Formula  Case  Theory  Remark  Impurity segregation energy from substitutional solution in bulk copper, energetically most favourable site (negative if bound) [eV]
Rh at the Σ5 symmetric tilt grain boundary on the (310) plane with [001] tilt axis in fcc Cu  one impurity atom per 0.81 nm²  RPBE  the same calculation in r2SCAN missed its lab check  -0.12